DFT results

- InGa2AlP4 (P-4m2): PBEsol+D3(BJ) volume 21 Å³/atom